[DFT-r2SCAN] SrCu2Al (R-3m): E_f = -0.26 eV/atom